MoN (molybdenum mononitride) in P6_3/mmc; r2SCAN meta-GGA; formation energy: -0.50 eV atom⁻¹; vs measured: MoN (phase not stated): formation enthalpy -70 kJ/mol
GaMn2Ge in I4/mmm; r2SCAN meta-GGA; atomic volume: 14.2 Å3/atom
RhSiSb in P2_1; r²SCAN+rVV10; formation energy: -0.51 eV atom⁻¹
OsMn2Tc(311) surface in P4/mmm; r2SCAN meta-GGA; γ_surf: 2.69 J/m2
Mn2Ti in I4/mmm, NSP calculation; r2SCAN meta-GGA; bulk elastic modulus: 226 GPa
Al4Mn2Lu(301) surface in I4/mmm; r2SCAN meta-GGA; γ_surf: 1.50 J/m2
Bi4CaSr3Fr4 in Pm; r²SCAN+rVV10; shear elastic modulus: 11 GPa; Young's modulus: 28 GPa
TaNbOs8 in C2, compare: mixture; LDA against the same mixture relaxed again; ΔE_LDA vs. competing-phase mixture: 3 meV per atom
rutile chromium dioxide in P4_2/mnm; r²SCAN+U; shear elastic modulus: 118 GPa; Young's modulus: 306 GPa
CoGa2 in P4/mmm, (111) surface; r2SCAN meta-GGA; vacuum work function: 4.62 eV
NbGdSiN4 in C2/c; r²SCAN+rVV10; largest atom-resolved magnetic moment: 6.89 μB; spontaneous magnetization: 0.00 T; lowest energy among non-FM spin configurations, referenced to FM: -2 meV per magnetic atom
Mn2BaGe4As3 in Amm2; r2SCAN meta-GGA; atomic volume: 23.6 Å3/atom
GaInSrO4 in Pmn2_1; r2SCAN meta-GGA; density: 6.59 g/cc; E_coh: 4.91 eV atom⁻¹
MgBiF6 in Fm-3m; r2SCAN meta-GGA; formation energy: -2.75 eV atom⁻¹
magnesium scandium selenide spinel; r²SCAN+rVV10; shear elastic modulus: 23 GPa; Young's modulus: 61 GPa
Ni3Fe3Sb4 in C2/m; r²SCAN+rVV10; density: 8.35 g/cc; decomposition energy (negative if stable): 21 meV per atom; E_coh: 4.22 eV atom⁻¹; density of states at the Fermi level: 0.42 per eV per atom